First-principles data

Within r2SCAN on HSE06 geometries, Zn on Ga's site next to a vacancy of As in zinc-blende GaAs (space group F-43m) (charge -1, spin 1/2, about Cs symmetry, nucleus: Ga with 4 As at 2.45 to 2.46 Å, 4.14 Å from the atom with the most spin, mean of 2 alike) (remark: this charge is never the stable one) is found to have a net spin within the atom's Voronoi cell of 0.027 electrons.